formula	system	theory	remark	result
deprotonation of [ZrCl(OH)3(H2O)2] to [ZrCl(OH)4(H2O)]⁻ and H⁺ in aqueous solution	-	PBE0-D3(BJ)/SMD//B3LYP-D4 with no outer waters and a literature proton hydration energy	the same calculation in ωB97M-V/SMD missed its lab check; the method's mean absolute error on like measurements is 4.1 log units	−log₁₀ K_a (T = 25 °C) 9.1
deprotonation of [Fe(C2H6O7P2)(OH)(H2O)3] to [Fe(C2H5O7P2)(OH)(H2O)3]⁻ and H⁺ in aqueous solution	ligand, in any protonation state: 1-hydroxyethane-1,1-diphosphonate	ωB97M-V/SMD//B3LYP-D4 with 12 explicit outer waters	this method missed its lab check; the method's mean absolute error on like measurements is 1.6 log units	−log₁₀ K_a (T = 25 °C) 2.3; standard free energy of reaction (ΔG°_r, 25 °C) 13.1 kJ/mol
deprotonation of [Hf(HPO4)(OH)2(H2O)3] to [Hf(HPO4)(OH)3(H2O)2]⁻ and H⁺ in aqueous solution	ligand, in any protonation state: phosphate	ωB97M-V/SMD//B3LYP-D4 with 12 explicit outer waters plus a DLPNO-CCSD(T) correction found without them	the same calculation in ωB97M-V/SMD missed its lab check; the method's mean absolute error on like measurements is 1.9 log units	−log₁₀ K_a (T = 25 °C) 4.7
acid dissociation [Co(C5H7O2)(H2O)4]⁺(aq) ⇌ [Co(C5H7O2)(OH)(H2O)2](aq) + H2O + H⁺(aq)	ligand, in any protonation state: acetylacetonate	LC-ωPBE-D3(BJ)/SMD//B3LYP-D4 with no outer waters and a literature proton hydration energy	the same calculation in ωB97M-V/SMD missed its lab check; the method's mean absolute error on like measurements is 4.1 log units	−log₁₀ K_a (T = 25 °C) 11.4
the aqueous equilibrium [Cu(OH)2(H2O)3] ⇌ [Cu(OH)3(H2O)2]⁻ + H⁺	-	PBE0-D3(BJ)/SMD//B3LYP-D4 with 12 explicit outer waters	the same calculation in ωB97M-V/SMD missed its lab check; the method's mean absolute error on like measurements is 2.2 log units	−log₁₀ K_a (T = 25 °C) 8.5
deprotonation of [WO(C6H4O2)(OH)2(H2O)] to [WO2(C6H4O2)(OH)(H2O)]⁻ and H⁺ in aqueous solution	ligand, in any protonation state: catecholate	ωB97M-V/C-PCM//B3LYP-D4 with no outer waters and a literature proton hydration energy	the same calculation in ωB97M-V/SMD missed its lab check	−log₁₀ K_a (T = 25 °C) -1.7
dissociation of [Mo(OH)2(H2O)4]⁺ into [Mo(OH)3(H2O)3] and H⁺ in aqueous solution	-	r²SCAN-D4/SMD//B3LYP-D4 with no outer waters and a literature proton hydration energy	the same calculation in ωB97M-V/SMD missed its lab check; the method's mean absolute error on like measurements is 4.0 log units	−log₁₀ K_a (T = 25 °C) 8.7
aqueous deprotonation step [SbF(OH)5]⁻ → [SbOF(OH)4]²⁻ + H⁺	-	ωB97M-V/C-PCM//B3LYP-D4 with no outer waters and a literature proton hydration energy	the same calculation in ωB97M-V/SMD missed its lab check	−log₁₀ K_a (T = 25 °C) 24.9
aqueous equilibrium [Ce(H2O)9]⁴⁺ ⇌ [Ce(OH)(H2O)7]³⁺ + H2O + H⁺	-	PBE0-D3(BJ)/SMD//B3LYP-D4 with 12 explicit outer waters	the same calculation in ωB97M-V/SMD missed its lab check; the method's mean absolute error on like measurements is 2.2 log units	−log₁₀ K_a (T = 25 °C) -3.6
the aqueous equilibrium [MoO2(C2H4NO2)(OH)(H2O)] ⇌ [MoO3(C2H4NO2)(H2O)]⁻ + H⁺	ligand, in any protonation state: glycinate	LC-ωPBE-D3(BJ)/SMD//B3LYP-D4 with no outer waters and a literature proton hydration energy	the same calculation in ωB97M-V/SMD missed its lab check; the method's mean absolute error on like measurements is 4.1 log units	−log₁₀ K_a (T = 25 °C) 5.3
dissociation of [Mn(HO2)(H2O)5]⁺ into [Mn(HO2)(OH)(H2O)4] and H⁺ in aqueous solution	ligand, in any protonation state: peroxide	PBE0-D3(BJ)/SMD//B3LYP-D4 with 12 explicit outer waters	the same calculation in ωB97M-V/SMD missed its lab check; the method's mean absolute error on like measurements is 2.2 log units	−log₁₀ K_a (T = 25 °C) 7.4
deprotonation of [TiF(OH)3(H2O)2] to [TiF(OH)4(H2O)]⁻ and H⁺ in aqueous solution	-	r²SCAN-D4/SMD//B3LYP-D4 with 12 explicit outer waters	the same calculation in ωB97M-V/SMD missed its lab check; the method's mean absolute error on like measurements is 2.6 log units	−log₁₀ K_a (T = 25 °C) 4.2
the aqueous equilibrium [Ti(H3SiO4)(OH)3(H2O)2] ⇌ [TiO(H3SiO4)(OH)2]⁻ + 2 H2O + H⁺	ligand, in any protonation state: silicate	ωB97M-V/SMD//B3LYP-D4 with 12 explicit outer waters	this method missed its lab check; the method's mean absolute error on like measurements is 1.6 log units	−log₁₀ K_a (T = 25 °C) 5.5; standard free energy of reaction (ΔG°_r, 25 °C) 31.7 kJ/mol
conversion of [Sb(H2PO4)(OH)2(H2O)2] to [Sb(HPO4)(OH)2(H2O)]⁻ in water by H⁺ dissociation coupled with H2O elimination	ligand, in any protonation state: phosphate	r²SCAN-D4/SMD//B3LYP-D4 with 12 explicit outer waters	the same calculation in ωB97M-V/SMD missed its lab check; the method's mean absolute error on like measurements is 2.6 log units	−log₁₀ K_a (T = 25 °C) -1.0
deprotonation of [Ir(OH)(H2O)5]²⁺ in water to give [Ir(OH)2(H2O)4]⁺ and H⁺	-	ωB97M-V/SMD//B3LYP-D4 with no outer waters and a literature proton hydration energy	this method missed its lab check; the method's mean absolute error on like measurements is 4.1 log units	−log₁₀ K_a (T = 25 °C) 0.4; standard free energy of reaction (ΔG°_r, 25 °C) 2.3 kJ/mol
the aqueous equilibrium [VOF3(HF)(H2O)] ⇌ [VOF4(H2O)]⁻ + H⁺	-	ωB97M-V/C-PCM//B3LYP-D4 with no outer waters and a literature proton hydration energy	the same calculation in ωB97M-V/SMD missed its lab check	−log₁₀ K_a (T = 25 °C) -12.0
aqueous deprotonation C2H3O3⁻ → C2H2O3²⁻ + H⁺	ligand, in any protonation state: glycolate	LC-ωPBE-D3(BJ)/SMD//B3LYP-D4 with no outer waters and a literature proton hydration energy	the same calculation in ωB97M-V/SMD missed its lab check; the method's mean absolute error on like measurements is 3.8 log units	−log₁₀ K_a (T = 25 °C) 28.4
aqueous deprotonation HCO3⁻ → CO3²⁻ + H⁺	ligand, in any protonation state: carbonate	PBE0-D3(BJ)/SMD//B3LYP-D4 with 12 explicit outer waters	the method's mean absolute error on like measurements is 1.6 log units	−log₁₀ K_a (T = 25 °C) 9.8
the aqueous equilibrium [Cr(OH)(H2O)5]²⁺ ⇌ [Cr(OH)2(H2O)4]⁺ + H⁺	-	r²SCAN-D4/SMD//B3LYP-D4 with no outer waters and a literature proton hydration energy	the same calculation in ωB97M-V/SMD missed its lab check; the method's mean absolute error on like measurements is 4.0 log units	−log₁₀ K_a (T = 25 °C) 0.6
conversion of [SbF2(OH)(H2O)2] to [SbF2(OH)2]⁻ in water by H⁺ dissociation coupled with H2O elimination	-	r²SCAN-D4/SMD//B3LYP-D4 with no outer waters and a literature proton hydration energy	the same calculation in ωB97M-V/SMD missed its lab check; the method's mean absolute error on like measurements is 4.0 log units	−log₁₀ K_a (T = 25 °C) 4.0
aqueous deprotonation step [WO2Cl2(OH)(H2O)]⁻ → [WO2Cl2(OH)2]²⁻ + H⁺	-	DLPNO-CCSD(T)/CBS//B3LYP-D4 plus ωB97M-V/SMD solvation with no outer waters and a literature proton hydration energy	the same calculation in ωB97M-V/SMD missed its lab check; the method's mean absolute error on like measurements is 4.4 log units	−log₁₀ K_a (T = 25 °C) 6.9
deprotonation of [Ru(C6H5N3)(H2O)5]²⁺ in water to give [Ru(C6H4N3)(H2O)5]⁺ and H⁺	ligand, in any protonation state: benzotriazole	LC-ωPBE-D3(BJ)/SMD//B3LYP-D4 with no outer waters and a literature proton hydration energy	the same calculation in ωB97M-V/SMD missed its lab check; the method's mean absolute error on like measurements is 4.1 log units	−log₁₀ K_a (T = 25 °C) 5.9
dissociation of [Co(OH)(H2O)5]⁺ into [Co(OH)2(H2O)4] and H⁺ in aqueous solution	-	r²SCAN-D4/SMD//B3LYP-D4 with 12 explicit outer waters	the same calculation in ωB97M-V/SMD missed its lab check; the method's mean absolute error on like measurements is 2.6 log units	−log₁₀ K_a (T = 25 °C) 7.6
the aqueous equilibrium [WO2(C2O4)(OH)(H2O)]⁻ ⇌ [WO2(C2O4)(OH)2]²⁻ + H⁺	ligand, in any protonation state: oxalate	ωB97M-V/SMD//B3LYP-D4 with 12 explicit outer waters plus a DLPNO-CCSD(T) correction found without them	the same calculation in ωB97M-V/SMD missed its lab check; the method's mean absolute error on like measurements is 1.9 log units; a structure keeps a stray imaginary mode	−log₁₀ K_a (T = 25 °C) 4.6
acid dissociation [Hf(C3H2O4)(OH)2(H2O)4] ⇌ [Hf(C3H2O4)(OH)3(H2O)]⁻ + H⁺ + 2 H2O in water	ligand, in any protonation state: malonate	r²SCAN-D4/SMD//B3LYP-D4 with 12 explicit outer waters	the same calculation in ωB97M-V/SMD missed its lab check; the method's mean absolute error on like measurements is 2.6 log units	−log₁₀ K_a (T = 25 °C) 2.7
the aqueous equilibrium [TaCl(OH)4(H2O)] ⇌ [TaOCl(OH)3(H2O)]⁻ + H⁺	-	PBE0-D3(BJ)/SMD//B3LYP-D4 with 12 explicit outer waters	the same calculation in ωB97M-V/SMD missed its lab check; the method's mean absolute error on like measurements is 2.2 log units	−log₁₀ K_a (T = 25 °C) 2.6
aqueous deprotonation step [GeF4(OH)(H2O)]⁻ → [GeF4(OH)2]²⁻ + H⁺	-	ωB97M-V/SMD//B3LYP-D4 with 12 explicit outer waters	this method missed its lab check; the method's mean absolute error on like measurements is 1.6 log units	−log₁₀ K_a (T = 25 °C) 5.2; standard free energy of reaction (ΔG°_r, 25 °C) 29.9 kJ/mol
dissociation of [Mg(OH)(H2O)5]⁺ into [Mg(OH)2(H2O)4] and H⁺ in aqueous solution	-	r²SCAN-D4/SMD//B3LYP-D4 with 12 explicit outer waters	the same calculation in ωB97M-V/SMD missed its lab check; the method's mean absolute error on like measurements is 2.6 log units	−log₁₀ K_a (T = 25 °C) 10.5
aqueous equilibrium [Ni(OH)3(H2O)3]⁻ ⇌ [Ni(OH)4(H2O)]²⁻ + H2O + H⁺	-	ωB97M-V/SMD//B3LYP-D4 with 12 explicit outer waters	this method missed its lab check; the method's mean absolute error on like measurements is 1.6 log units	−log₁₀ K_a (T = 25 °C) 15.2; standard free energy of reaction (ΔG°_r, 25 °C) 86.9 kJ/mol
deprotonation of [Ce(C5H7O2)(H2O)6]²⁺ in water to give [Ce(C5H7O2)(OH)(H2O)5]⁺ and H⁺	ligand, in any protonation state: acetylacetonate	ωB97M-V/SMD//B3LYP-D4 with 12 explicit outer waters	this method missed its lab check; the method's mean absolute error on like measurements is 1.6 log units	−log₁₀ K_a (T = 25 °C) 8.9; standard free energy of reaction (ΔG°_r, 25 °C) 50.7 kJ/mol
the aqueous equilibrium [AlF2(H2O)4]⁺ ⇌ [AlF2(OH)(H2O)3] + H⁺	-	ωB97M-V/SMD//B3LYP-D4 with 12 explicit outer waters	this method missed its lab check; the method's mean absolute error on like measurements is 1.6 log units	−log₁₀ K_a (T = 25 °C) 6.1; standard free energy of reaction (ΔG°_r, 25 °C) 34.9 kJ/mol
deprotonation of [Zn(NH2OH)(H2O)5]²⁺ in water to give [Zn(NH2OH)(OH)(H2O)4]⁺ and H⁺	ligand, in any protonation state: hydroxylamine	ωB97M-V/SMD//B3LYP-D4 with 12 explicit outer waters	this method missed its lab check; the method's mean absolute error on like measurements is 1.6 log units	−log₁₀ K_a (T = 25 °C) 6.2; standard free energy of reaction (ΔG°_r, 25 °C) 35.6 kJ/mol